First-principles data

(111)-oriented body-centered cubic Sr surface, film 5.4 angstroms in thickness; DFT (r2SCAN); density of states within about 0.2 eV of the Fermi level 1.349 states/eV per atom
(101)-oriented U2SbN2 surface (I4/mmm, tetragonal), film 10.9 angstroms in thickness; PBEsol+SOC; density of states within about 0.2 eV of the Fermi level 1.761 states/eV per atom; largest spin moment on one atom 1.265 μB; largest orbital moment on one atom, in size 2.179 μB
Ti4SnC2P (P-6m2, hexagonal); DFT-PBEsol; density of states within about 0.2 eV of the Fermi level 0.333 states/eV per atom; shear modulus (Hill average) 118.0 GPa; Young's modulus (Hill average) 287.1 GPa; elastic constant C11 310.0 GPa; elastic constant C12 90.38 GPa; elastic constant C13 99.40 GPa
PrRh2Si2 (praseodymium rhodium silicide) (I4/mmm, tetragonal), (100) surface, film 6.1 angstroms in thickness; DFT-PBEsol; density of states within about 0.2 eV of the Fermi level 1.813 states/eV per atom; spin polarisation near the Fermi level 70.18 %; largest spin moment on one atom 2.271 μB
CrIr5, (10-10) film, about 12 Å thick ({11-20} on the underlying hexagonal axes); DFT-PBEsol; density of states within about 0.2 eV of the Fermi level 1.250 states/eV per atom
(110)-oriented intermetallic RhAuCuZn surface (F-43m, cubic), film 8.5 angstroms in thickness; hybrid DFT (HSE06); density of states within about 0.2 eV of the Fermi level 0.191 states/eV per atom
(100)-oriented intermetallic Pd2Ni surface (I4/mmm, tetragonal), film 5.4 angstroms in thickness; DFT-PBEsol; density of states within about 0.2 eV of the Fermi level 1.597 states/eV per atom; spin polarisation near the Fermi level -62.65 %; largest spin moment on one atom 1.017 μB
(110)-oriented Ag2SbTe2Se surface (Cmc21, orthorhombic), film 12.4 angstroms in thickness; r2SCAN+rVV10; density of states within about 0.2 eV of the Fermi level 0.449 states/eV per atom
Nb4Ru5Zn (P4/mmm), (110) surface, 8.9 Å film; r2SCAN+D3(BJ)-ATM (remark: doubtful); density of states within about 0.2 eV of the Fermi level 0.582 states/eV per atom
CaAgCuSi2, (100) film, about 8 Å thick, with Cd for the outermost Ag; DFT-PBEsol; density of states within about 0.2 eV of the Fermi level 0.350 states/eV per atom
Mn2CoO6 (manganese cobalt oxide) (P-31m, trigonal), two-dimensional (2D) nanosheet, 2-layer stack; rVV10; density of states within about 0.2 eV of the Fermi level 0.555 states/eV per atom; spin polarisation near the Fermi level -18.87 %; largest spin moment on one atom 2.522 μB
WMo9 (P4/mmm), (110) surface, 8.9 Å film; hybrid DFT (HSE06) (remark: doubtful); density of states within about 0.2 eV of the Fermi level 0.661 states/eV per atom
(010)-oriented intermetallic SrAu2Sn2 surface (P21/m, monoclinic), film 6.9 angstroms in thickness; DFT (r2SCAN); density of states within about 0.2 eV of the Fermi level 0.503 states/eV per atom
Hf2TiMoN2 (hafnium titanium molybdenum nitride) (Amm2, orthorhombic), (010) surface, film 11.2 angstroms in thickness; DFT (r2SCAN); density of states within about 0.2 eV of the Fermi level 0.574 states/eV per atom
(11-20)-oriented intermetallic RuIr3 surface (R-3m, rhombohedral), film 5.4 angstroms in thickness; DFT (LDA); density of states within about 0.2 eV of the Fermi level 1.332 states/eV per atom
(110)-oriented intermetallic Ru4NiAl5 surface (P4/mmm, tetragonal), film 8.4 angstroms in thickness; hybrid DFT (HSE06); density of states within about 0.2 eV of the Fermi level 0.451 states/eV per atom
(101)-oriented intermetallic Zr5AlPb2 surface (I4/mcm, tetragonal), film 7.4 angstroms in thickness; HSEsol; density of states within about 0.2 eV of the Fermi level 0.605 states/eV per atom
VW4Si3 (vanadium tungsten silicide) (I4/mcm, tetragonal), (101) surface, film 6.4 angstroms in thickness; DFT (r2SCAN); density of states within about 0.2 eV of the Fermi level 0.713 states/eV per atom
ScNiP (scandium nickel phosphide) (Pnma, orthorhombic), (100) surface, film 12.5 angstroms in thickness; DFT (r2SCAN); density of states within about 0.2 eV of the Fermi level 0.436 states/eV per atom
PtTe (platinum telluride) (P42/mmc, tetragonal), (101) surface, film 3.4 angstroms in thickness; mBEEF (remark: doubtful); density of states within about 0.2 eV of the Fermi level 0.786 states/eV per atom
(100)-oriented intermetallic LaPtPdAl2 surface (P4/nmm, tetragonal), film 6.5 angstroms in thickness; DFT (r2SCAN); density of states within about 0.2 eV of the Fermi level 0.572 states/eV per atom
GdCo2B2 (I4/mmm), (101) surface, 9.9 Å film; DFT (r2SCAN) (remark: doubtful); density of states within about 0.2 eV of the Fermi level 0.409 states/eV per atom; spin polarisation near the Fermi level 0.18 %; largest spin moment on one atom 7.176 μB
(100)-oriented intermetallic Y2Au2Bi surface (P4/mbm, tetragonal), film 11.8 angstroms in thickness; hybrid DFT (HSE06) (remark: doubtful); density of states within about 0.2 eV of the Fermi level 0.548 states/eV per atom
YCuSb2 (yttrium copper antimonide) (P4/nmm, tetragonal), (100) surface, film 10.6 angstroms in thickness; DFT (r2SCAN); density of states within about 0.2 eV of the Fermi level 0.348 states/eV per atom
(10-10)-oriented intermetallic Hf3RhCo2Al3 surface (P-62m, hexagonal), film 11.9 angstroms in thickness; r2SCAN+rVV10; density of states within about 0.2 eV of the Fermi level 0.680 states/eV per atom
(101)-oriented ThAsS surface (P4/nmm, tetragonal), film 14.3 angstroms in thickness; hybrid DFT (HSE06); density of states within about 0.2 eV of the Fermi level 0.265 states/eV per atom
(100)-oriented intermetallic NbPd4 surface (I4/m, tetragonal), film 15.6 angstroms in thickness; DFT-PBEsol; density of states within about 0.2 eV of the Fermi level 0.699 states/eV per atom
HfZr3N2 (hafnium zirconium nitride) (Amm2, orthorhombic); rev-vdW-DF2; density of states within about 0.2 eV of the Fermi level 0.490 states/eV per atom
Ca4AuZn (P4/mmm), (101) surface, 10.5 Å film; r2SCAN+D3(BJ)-ATM; density of states within about 0.2 eV of the Fermi level 0.914 states/eV per atom
Sc8Ta (I4/mmm), (001) surface, 6.7 Å film; r2SCAN+SOC; density of states within about 0.2 eV of the Fermi level 1.845 states/eV per atom
SrCo2Sb2 (I4/mmm), (100) surface, 8.6 Å film; DFT-PBEsol; density of states within about 0.2 eV of the Fermi level 1.003 states/eV per atom; spin polarisation near the Fermi level -36.03 %; largest spin moment on one atom 0.898 μB
Ni2Al2Se5 (nickel aluminum selenide) (P-3m1, trigonal), two-dimensional (2D) nanosheet, 1L; r2SCAN+rVV10 (remark: not the ground state; doubtful); density of states within about 0.2 eV of the Fermi level 0.382 states/eV per atom